## YScCuAg in F4̄3m, no. 216
DFT (LDA) results
density of states within about 0.2 eV of the Fermi energy: 0.687 states/eV per atom
average band velocity magnitude at EF: 4.312 10⁵ m/s

## TbRu₂B₂ in I4/mmm, no. 139, -0.5% [110] uniaxial strain
HSEsol results
density of states within about 0.2 eV of the Fermi energy: 0.252 states/eV per atom
DOS spin polarization near EF: 9.48 %
maximum local spin moment: 6.050 μ_B

## Ga₃NPSb in P3m1, no. 156, sheared by +0.75% between the [0001] and [112̄0] axes
DFT-HSE06 results
density of states within about 0.2 eV of the Fermi energy: 0.080 states/eV per atom
strain energy: 0.129 meV atom⁻¹
τ_shear: 0.279 GPa

## LaZnAs in P3m1, on the lattice of LaAuAs
DFT-r2SCAN results
density of states within about 0.2 eV of the Fermi energy: 0.114 states/eV per atom

## TaPt2 in Cmcm
DFT-HSE06 results
density of states within about 0.2 eV of the Fermi energy: 0.279 states/eV per atom

## LaZnGa₂ in R3̄m, no. 166, in the LaAuGa₂ lattice
HSE03 results
density of states within about 0.2 eV of the Fermi energy: 0.336 states/eV per atom
average band velocity magnitude at EF: 6.248 10⁵ m/s

## bct indium metal, -0.8% [110] uniaxial strain
DFT-HSE06 results
density of states within about 0.2 eV of the Fermi energy: 0.371 states/eV per atom
average band velocity magnitude at EF: 17.97 10⁵ m/s

## Fe₂CrCSn in P4/mmm, no. 123, -3% [001] uniaxial strain
DFT-r2SCAN results
density of states within about 0.2 eV of the Fermi energy: 0.710 states/eV per atom
DOS spin polarization near EF: -42.01 %
maximum local spin moment: 2.102 μ_B
strain energy: 9.597 meV atom⁻¹
uniaxial stress σ (positive in tension): -7.531 GPa

## CaCo₂Si₂N in I4/mmm, no. 139
MS2 results
density of states within about 0.2 eV of the Fermi energy: 0.578 states/eV per atom

## Ti₄GeC₂P in P6̄m2, no. 187, in the Hf₄GeC₂P lattice
rev-vdW-DF2 results
remark: doubtful: the average over energy may be far from the value at the Fermi level itself, and can even change the other way
density of states within about 0.2 eV of the Fermi energy: 0.447 states/eV per atom

## Mo₃Ru in Immm, no. 71, in the Nb₃Ru lattice
DFT-PBEsol results
density of states within about 0.2 eV of the Fermi energy: 1.045 states/eV per atom
average band velocity magnitude at EF: 3.753 10⁵ m/s
Drude plasma energy ħω_p averaged over directions: 5.580 eV
ρ0λ averaged over transport directions: 7.632 10⁻¹⁶ Ω m²

## Ba2TiS2Te2 in I4/mmm
DFT-HSE06 results
density of states within about 0.2 eV of the Fermi energy: 0.027 states/eV per atom

## NbWSSe₃ in P3m1, no. 156, pressure: 4 GPa
HSE06+D3(BJ) results
density of states within about 0.2 eV of the Fermi energy: 0.331 states/eV per atom

## VTl₂F₄ in I4/mmm, no. 139
PBEsol+SOC results
density of states within about 0.2 eV of the Fermi energy: 0.414 states/eV per atom
maximum local spin moment: 2.487 μ_B
maximum absolute site-resolved orbital moment m_orb: 0.041 μ_B

## MgYZn₂Ga in I4̄m2, no. 119, in the MgYZn₂Pb lattice
r2SCAN-L results
density of states within about 0.2 eV of the Fermi energy: 0.504 states/eV per atom

## epsilon-dititanium nitride in P4₂/mnm, no. 136, -1% isotropic strain within the (110) plane
DFT (LDA) results
density of states within about 0.2 eV of the Fermi energy: 0.472 states/eV per atom
strain energy: 4.206 meV atom⁻¹
mean in-plane stress σ∥ (positive = tensile): -5.645 GPa

## Ta₂TiC₃ in I4/mmm, no. 139
DFT (LDA) results
density of states within about 0.2 eV of the Fermi energy: 0.324 states/eV per atom

## PdAg₃ in Pm3̄m, no. 221
DFT (LDA) results
remark: doubtful
density of states within about 0.2 eV of the Fermi energy: 0.277 states/eV per atom

## Ga2AlN2P in P3m1
mTASK results
density of states within about 0.2 eV of the Fermi energy: 0.041 states/eV per atom

## HfPdCuIn in F-43m
DFT-PBEsol results
density of states within about 0.2 eV of the Fermi energy: 0.381 states/eV per atom
average band velocity magnitude at EF: 5.135 10⁵ m/s
Hill-averaged shear modulus GH: 43.30 GPa
E_VRH: 118.6 GPa
C11: 174.4 GPa
C12: 140.9 GPa

## BaNi₂Cd in R3̄m, no. 166
rMS-RPBEl results
density of states within about 0.2 eV of the Fermi energy: 0.667 states/eV per atom
average band velocity magnitude at EF: 4.572 10⁵ m/s

## V₆In₂N in Fm3̄m, no. 225
HISS results
density of states within about 0.2 eV of the Fermi energy: 0.619 states/eV per atom

## CrAs2 in C2/m, +3% uniaxial strain along [001]
OFR2 results
density of states within about 0.2 eV of the Fermi energy: 0.351 states/eV per atom
strain energy: 8.606 meV atom⁻¹
uniaxial stress σ (positive in tension): 6.397 GPa

## Cs₂Mn₄Se₃S in Amm2, no. 38
DFT-PBEsol results
remark: not the ground state
density of states within about 0.2 eV of the Fermi energy: 0.621 states/eV per atom
DOS spin polarization near EF: 14.17 %
Hill-averaged shear modulus GH: 37.41 GPa
E_VRH: 93.50 GPa
maximum local spin moment: 1.403 μ_B
Poisson's ratio from the Hill-averaged bulk and shear moduli: 0.250